Calculated properties

Crystal & Symmetry & Case & expt. & Theory & Result \\
\hline
Rb$_2$Po$_5$ & C2/m & - & - & r²SCAN+rVV10 & Rb-site V$_{zz}$ -1.64 ×10²¹ V/m²; Rb quadrupolar asymmetry parameter η$_Q$ 0.09; abs(C$_Q$) for Rb 5.28 MHz; highest-frequency Rb NQR line 2.65 MHz \\
kagome-staircase nickel orthovanadate & - & - & Curie-Weiss temperature = -30 K (kagomé staircase) & r²SCAN+U & Weiss temperature θ$_W$ 2.7 K \\
Ag$_6$SnSb & Pmm2 & antimony-121 Mössbauer spectra & - & r2SCAN & Sb isomer shift relative to InSb -1.53 mm/s; eQV_zz(Sb) 1.34 mm/s; Sb-site V$_{zz}$ -3.05 ×10²¹ V/m²; Sb quadrupolar asymmetry parameter η$_Q$ 0.11 \\
MnNiZn & Imm2 & - & - & r2SCAN & ħω_p (intraband, unscreened) 6.26 eV; minimum unscreened plasma energy over polarizations 5.89 eV; energy of the lowest-lying plasmon 13.84 eV; solar absorptance of an opaque sample 42 %; visible light transmittance of a 10 nm film 30 %; hyperbolic window width 0.00 eV \\
RhAuZn$_2$ & I4/mmm & - & - & r2SCAN & ħω_p (intraband, unscreened) 6.71 eV; minimum unscreened plasma energy over polarizations 5.77 eV; plasmonic FOM (−Re ε/Im ε) at 633 nm 0.37; solar absorptance of an opaque sample 38 %; visible light transmittance of a 10 nm film 35 %; hyperbolic window width 0.00 eV \\
TiFe$_2$Pt$_9$ & P4/mmm & - & - & r2SCAN & average volume per atom 14.8 Å³/atom \\
La$_3$CuO & Pnma & - & - & r2SCAN & optical absorption per unit volume of a small spherical particle in water between 400 and 700 nm 31 μm²/μm³; optical absorption per unit volume of a small spherical particle in water between 700 and 1350 nm 4.5 μm²/μm³ \\
PaHCl & R$\bar{3}$m & - & - & HSE06 & maximum magnitude of the atomic-sphere moment μ(Pa) 0.54 μB \\
YAl$_2$CmO$_6$ & Imm2 & - & - & HSE06 & computed E$_g$ (direct) 5.04 eV; computed E$_{gap}$ with SO coupling 4.60 eV \\
K$_4$Pu$_3$SbS$_8$ & R$\bar{3}$m & - & - & r²SCAN+rVV10 & magnetic moment at the Pu site 4.75 μB \\
La$_4$Co$_2$Sn & Cc & - & - & r2SCAN & per-atom electron population of the occupied Sn(5s) states 1.4; occupied Sn 5s band centre relative to E$_F$ -7.18 eV; per-atom electron population of the occupied Sn(5p) states 2.9; occupied Sn 5p band centre relative to E$_F$ -1.82 eV \\
YNiSb2 & P4/nmm & - & - & r2SCAN & per-atom electron population of the occupied Y(4d) states 2.2; occupied Y 4d band centre relative to E$_F$ -2.80 eV; per-atom electron population of the occupied Ni(3d) states 9.0; occupied Ni 3d band centre relative to E$_F$ -1.83 eV; per-atom electron population of the occupied Sb(5s) states 1.6; occupied Sb 5s band centre relative to E$_F$ -9.77 eV \\